GaNbO4 (gallium niobate) in I-4, no. 82 was studied in r2SCAN+rVV10, where its relative energy vs. the C2/m polymorph equals 187.7 meV atom⁻¹.
AgBiO2 in R-3m was studied in GGA-PBEsol, where its relative energy vs. the C2/m polymorph equals 29.28 meV atom⁻¹.
Within SCAN, AlNbO4 (aluminum niobate) in P2/c, no. 13 (remark: doubtful: it includes the strain energy of another functional's geometry) is found to have a relative energy vs. the C2/m polymorph of 14.34 meV atom⁻¹.
SiSSe in Ima2 was studied in r2SCAN+D3(BJ), where its relative energy vs. the C2/m polymorph equals 3.29 meV atom⁻¹.